According to r2SCAN meta-GGA, InScSe2 [R-3m] has a K0 of 45 GPa.